Simulation summary

## AgInTe$_2$ (No. 122)
HSE06 results
theoretical minimum direct energy gap: 0.99 eV
crystal density: 5.80 g/cm^3
signed distance to the hull of all other phases (positive above): -60 meV atom⁻¹
experiment: smallest direct gap = 1.12 eV (300 K, absorption), density = 6.12 g/cm³ (chalcopyrite, X-ray)

## Cl$_{11}$Li$_3$Zr$_6$ (No. 164)
HSE06 results
theoretical minimum direct energy gap: 1.08 eV